Bi2Sb2SeS3Te2, sheet | r²SCAN (remark: doubtful: the cell and its end members may not have kept one structure) | energy of mixing from BiSbSe2Te and BiSbS2Te as such sheets -5.429 meV/atom
BiSbSeSTe, free-standing 2D crystal | PBEsol (remark: doubtful: the cell and its end members may not have kept one structure) | energy of mixing from BiSbSe2Te and BiSbS2Te as such sheets -0.382 meV/atom